Calculated properties

## Ca2SiS4 (P21/m), on the lattice of Sr2SiS4
optB88-vdW results
calculated direct gap Eg,dir: 2.772 eV

## RbMgAs (No. 129), using the RbMgSb cell parameters
DD-r2SCANH results
calculated direct gap Eg,dir: 1.546 eV